Calculated properties

Formula, Symmetry, Case, Functional, Remark, Hole effective mass (harmonic mean over directions) [m_e]
rock-salt barium oxide, -, +1.5% [001]/[110] shear strain, DFT (PBEsol), doubtful, 0.980
MgZn5Se2Te4, #156, "+2.4% biaxial strain parallel to (0001), zero out-of-plane strain", GLLB-SC, -, 0.304
CsLi2Cl3, #115, -, HSE06 hybrid DFT, doubtful, 2.077
C2H8N4O3, P21/c, at 2 GPa, r2SCAN+D4, -, 3.155